Calculated properties

We ran r2SCAN meta-GGA on tetragonal diplatinum silicide and found that its shear modulus is 76 GPa and its Young's modulus is 205 GPa. We ran r²SCAN+rVV10 on tetragonal Se<sub>3</sub>Tb<sub>4</sub>Tl [I4/mmm, No. 139] and found that its shear modulus is 46 GPa and its Young's modulus is 115 GPa. When orthorhombic NiTe<sub>2</sub>Zr [Cmce, No. 64] is calculated with r²SCAN+rVV10, the shear modulus is 18 GPa and the Young's modulus is 46 GPa. When IrZn4 [I4/m] is calculated with r2SCAN meta-GGA, the shear modulus is 51 GPa and the Young's modulus is 136 GPa. When orthorhombic BN<sub>2</sub>Ti<sub>4</sub> [Cmcm, No. 63] is calculated with r2SCAN meta-GGA, the shear modulus is 147 GPa and the Young's modulus is 365 GPa. When trigonal INaNiO<sub>6</sub> [P312, No. 149] is calculated with r²SCAN+U, the shear modulus is 41 GPa and the Young's modulus is 102 GPa. We ran r²SCAN+rVV10 on rhombohedral IrSr<sub>2</sub>Zn [R3m, No. 160] and found that its shear modulus is 11 GPa and its Young's modulus is 30 GPa. We ran DFT (PBEsol) on cubic Ni<sub>5</sub>S<sub>8</sub> [F-43m, No. 216] and found that its shear modulus is 33 GPa and its Young's modulus is 87 GPa. We ran r2SCAN meta-GGA on trigonal Mg<sub>2</sub>Rh<sub>3</sub>Sc [P-3m1, No. 164] and found that its shear modulus is 65 GPa and its Young's modulus is 168 GPa. We ran r2SCAN meta-GGA on monoclinic N<sub>6</sub>S<sub>5</sub> (pentasulfur hexanitride) [C2/c, No. 15] and found that its shear modulus is 5 GPa and its Young's modulus is 12 GPa. We ran r2SCAN meta-GGA on hexagonal Au<sub>2</sub>BaPt<sub>3</sub> [P6/mmm, No. 191] and found that its shear modulus is 54 GPa and its Young's modulus is 144 GPa. We ran r2SCAN meta-GGA on orthorhombic LiMg<sub>3</sub>Zn [Cmcm, No. 63] and found that its shear modulus is 33 GPa and its Young's modulus is 80 GPa. We ran r2SCAN meta-GGA on orthorhombic BeO<sub>3</sub>Zn<sub>2</sub> [Cmc2<sub>1</sub>, No. 36] and found that its shear modulus is 69 GPa and its Young's modulus is 183 GPa. When monoclinic Co<sub>2</sub>RuSc<sub>8</sub> [C2/m, No. 12] is calculated with r²SCAN+rVV10, the shear modulus is 28 GPa and the Young's modulus is 76 GPa. We ran r²SCAN+rVV10 on cubic Au (gold) [Fm-3m, No. 225] and found that its shear modulus is 22 GPa and its Young's modulus is 62 GPa. Measurements on Au (Fm-3m) find a shear modulus of 27 GPa (fcc) and a Young's modulus of 80 GPa (fcc, 298 K). We ran r²SCAN+rVV10 on monoclinic AgC<sub>2</sub>O<sub>2</sub> [P2<sub>1</sub>/c, No. 14] and found that its shear modulus is 12 GPa and its Young's modulus is 32 GPa. We ran r2SCAN meta-GGA on CaGa2S4 [Cccm] and found that its shear modulus is 26 GPa and its Young's modulus is 66 GPa. When tetragonal LaN<sub>5</sub>Zr<sub>4</sub> [I4/m, No. 87] is calculated with r2SCAN meta-GGA, the shear modulus is 129 GPa and the Young's modulus is 324 GPa. When Ruddlesden–Popper O<sub>7</sub>Sr<sub>3</sub>Zr<sub>2</sub> [Cmc2<sub>1</sub>, No. 36] is calculated with r2SCAN meta-GGA, the shear modulus is 67 GPa and the Young's modulus is 173 GPa. When tetragonal AsCa<sub>2</sub>NZn [P4/mmm, No. 123] is calculated with r²SCAN+rVV10, the shear modulus is 59 GPa and the Young's modulus is 141 GPa. We ran r2SCAN meta-GGA on Hf3GeO8 [I-42m] and found that its shear modulus is 54 GPa and its Young's modulus is 149 GPa. When tetragonal Ni<sub>5</sub>SbSe<sub>2</sub> [I4/mmm, No. 139] is calculated with r²SCAN+rVV10, the shear modulus is 33 GPa and the Young's modulus is 84 GPa. We ran r2SCAN meta-GGA on rhombohedral BaGa [R-3m, No. 166] and found that its shear modulus is 10 GPa and its Young's modulus is 25 GPa. When hexagonal Cu<sub>5</sub>IrLa<sub>3</sub> [P-6m2, No. 187] is calculated with r2SCAN meta-GGA, the shear modulus is 14 GPa and the Young's modulus is 41 GPa. When orthorhombic AlSe<sub>2</sub>Y<sub>4</sub> [Cmcm, No. 63] is calculated with r2SCAN meta-GGA, the shear modulus is 32 GPa and the Young's modulus is 82 GPa. We ran r²SCAN+U on triclinic Cr<sub>8</sub>InO<sub>48</sub>Sc<sub>7</sub>Te<sub>8</sub> [P-1, No. 2] and found that its shear modulus is 96 GPa and its Young's modulus is 243 GPa. We ran r²SCAN+rVV10 on monoclinic AgLa<sub>4</sub>Te<sub>3</sub> [P2/c, No. 13] and found that its shear modulus is 23 GPa and its Young's modulus is 61 GPa. When tetragonal BeMgO<sub>2</sub> [I-42d, No. 122] is calculated with r2SCAN meta-GGA, the shear modulus is 76 GPa and the Young's modulus is 197 GPa. We ran r2SCAN meta-GGA on Y8FeNi7Bi8 [F-43m] and found that its shear modulus is 52 GPa and its Young's modulus is 131 GPa. When orthorhombic N<sub>3</sub>OZr<sub>4</sub> [Cmmm, No. 65] is calculated with r2SCAN meta-GGA, the shear modulus is 129 GPa and the Young's modulus is 328 GPa. When hexagonal InS<sub>2</sub>Ta [P-6m2, No. 187] is calculated with r²SCAN+rVV10, the shear modulus is 34 GPa and the Young's modulus is 86 GPa. We ran r2SCAN meta-GGA on MAX-phase GaV$_{2}$C and found that its shear modulus is 133 GPa and its Young's modulus is 322 GPa.